Simulation summary

Task: estimate the PET-MAD-S 1.6 (machine-learned potential) result for cubic perovskite CsPbBr₃ (uniaxial strain ∥ [110]: +0.5%).
Answer: energy relative to the unstrained structure 0.051 meV/atom and tension-positive uniaxial stress 0.080 GPa

Q: What does GGA-PBEsol give for Ga₂Al₆N₆AsP (Cm, No. 8) (uniaxial strain ∥ [100]: +3%)?
A: The energy relative to the unstrained structure is 8.863 meV/atom and the tension-positive uniaxial stress is 7.330 GPa.

Q: What does GGA-PBEsol give for Ca₆SnSiO₂ (P4/mmm, No. 123) (-2.4% (110) biaxial strain)?
A: The energy relative to the unstrained structure is 12.04 meV/atom and the average in-plane normal stress (+ tensile, − compressive) is -3.923 GPa.

Q: What does r2SCAN+D3(BJ) give for TiPt₂S₅Se (P3m1, No. 156) ((0001) plane strained biaxially by +2%, remaining dimensions unchanged)?
A: The energy relative to the unstrained structure is 10.28 meV/atom and the average in-plane normal stress (+ tensile, − compressive) is 4.274 GPa.